We ran r2SCAN+rVV10//rev-vdW-DF2 on the reaction HCOOH* → COOH* + H* on Ru(0001) precovered with 2.0 CH2CHCHCH2 per nm² (1.02 nm² cell) (remark: the same calculation in rev-vdW-DF2 missed its lab check on clean surfaces' barriers; any barrier to entering the layer is left out) and found that its energy of the transition state relative to the gas-phase reactant is -0.87 eV.

When the reaction MoO2Br2* → MoOBr2* + O* on Si-terminated Mo3Si(110) precovered with 7.4 Cl per nm² (1.35 nm² cell) is calculated with optB88-vdW//rev-vdW-DF2 (remark: the same calculation in rev-vdW-DF2 missed its lab check on clean surfaces' barriers; the saddle has no imaginary mode on a rigid slab; the layer rearranges into a higher form than its reference, and a lower one may exist), the energy of the transition state relative to the gas-phase reactant is -0.60 eV.

When the dissociation of adsorbed N₂H₄ into adsorbed NH₂NH and H on Cl-precovered Rh(211) (5.6 Cl atoms per nm²) (A = 1.07 nm²) is calculated with rev-vdW-DF2 (remark: this method missed its lab check on clean surfaces' barriers; the layer rearranges into a higher form than its reference, and a lower one may exist; any barrier to entering the layer is left out), the energy of the transition state relative to the gas-phase reactant is -0.79 eV.

We ran r2SCAN+rVV10//rev-vdW-DF2 on Rh(CH₂CHCH₂)(CO)₂* → Rh(CO)₂* + CH₂CHCH₂* on C₂H₅-precovered (4.0 nm⁻²) Al/Rh-terminated RhAl(110) (A = 1.01 nm²) (remark: the same calculation in rev-vdW-DF2 missed its lab check on clean surfaces' barriers; DFT didn't follow the whole path) and found that its energy of the transition state relative to the gas-phase reactant is -1.39 eV and its energy of the transition state less that on the clean surface, both relative to the gas is 1.42 eV.

When the reaction SiH₃N(CH₃)₂* → SiH₂N(CH₃)₂* + H* on Si-terminated tetragonal MoSi₂(112) precovered with 8.1 CO per nm² (A = 1.24 nm²) is calculated with r2SCAN+rVV10//rev-vdW-DF2 (remark: the same calculation in rev-vdW-DF2 missed its lab check on clean surfaces' barriers; the layer has a lower arrangement that the search missed; the surface itself rearranges; counts from the reactant's rearranged layer; the top may be too high, as its layer is in a higher form than the reactant's; may include a further rebuilding of the surface; only an estimate, as no saddle converged), the energy of the transition state relative to the gas-phase reactant is 0.66 eV.

We ran RPBE//rev-vdW-DF2 on the reaction Ru(chd)(CO)3* → Ru(chd)(CO)2* + CO* on Al-terminated RuAl(100) precovered with 14.9 Al per nm² (1.61 nm² cell, chd: 1,3-cyclohexadiene) (remark: the saddle has no imaginary mode on a rigid slab; the layer is metastable) and found that its energy of the transition state relative to the gas-phase reactant is 1.27 eV.

We ran rev-vdW-DF2 on the dissociation of adsorbed HCOOH into adsorbed CHOH and O on F-precovered Mo(321) (10.8 F atoms per nm²) (A = 1.11 nm²) (remark: this method missed its lab check on clean surfaces' barriers; any barrier to entering the layer is left out) and found that its energy of the transition state relative to the gas-phase reactant is -0.34 eV.

When the reaction SiHCl3* → SiCl3* + H* on Ni/Si-terminated NiSi(111) precovered with 1.9 (Cp) per nm² (1.54 nm² cell) is calculated with RPBE//rev-vdW-DF2 (remark: the saddle is mainly another motion than the bond's breaking), the energy of the transition state relative to the gas-phase reactant is 0.61 eV.

When the dissociation of adsorbed CH₃OH into adsorbed CH₂OH and H on Cl-precovered Ir(111) (7.8 Cl atoms per nm²) (A = 1.03 nm²) is calculated with RPBE//rev-vdW-DF2 (remark: the barrier may be too high, as the path starts above the reactants' lowest state; the layer rearranges into a higher form than its reference, and a lower one may exist; the search may have missed a lower arrangement of the layer), the energy of the transition state relative to the gas-phase reactant is 1.48 eV and the energy of the transition state less that on the clean surface, both relative to the gas is 0.77 eV.

When the reaction SiI2* → SiI* + I* on Si-terminated NbSi2(10-12) precovered with 15.6 Si per nm² (1.53 nm² cell) is calculated with RPBE//rev-vdW-DF2 (remark: the layer has a lower arrangement that the search missed; the surface itself rearranges; the layer is metastable), the energy of the transition state relative to the gas-phase reactant is -1.34 eV.

When the reaction Co(iPr-amd)2* → Co(CH3CH(CH2)NC(CH3)NCH(CH3)CH3)(iPr-amd)* + H* on Co/Si-terminated CoSi(100) precovered with 5.1 Cl per nm² (1.56 nm² cell, iPr-amd: N,N'-diisopropylacetamidinate) is calculated with optB88-vdW//rev-vdW-DF2 (remark: the same calculation in rev-vdW-DF2 missed its lab check on clean surfaces' barriers; the surface itself rearranges; the layer rearranges into a higher form than its reference, and a lower one may exist), the energy of the transition state relative to the gas-phase reactant is -0.61 eV.

When Cl transfer to the surface (WO₂Cl₂* → WO₂Cl* + Cl*) on the Si-terminated (112) slab of tetragonal WSi₂ with a preadsorbed O layer of 12.9 atoms nm⁻² (A = 1.24 nm²) is calculated with optB88-vdW//rev-vdW-DF2 (remark: the same calculation in rev-vdW-DF2 missed its lab check on clean surfaces' barriers; the surface itself rearranges; may include a further rebuilding of the surface; any barrier to entering the layer is left out), the energy of the transition state relative to the gas-phase reactant is -0.28 eV.

We ran RPBE//rev-vdW-DF2 on SiH₂Cl₂(ads) → SiH₂Cl(ads) + Cl(ads) on Si-terminated CoSi₂(111) at an Cl precoverage of 9.0 nm⁻² (A = 1.12 nm²) (remark: the barrier may be too high, as the path starts above the reactants' lowest state; may include a further rebuilding of the surface) and found that its energy of the transition state relative to the gas-phase reactant is 5.25 eV.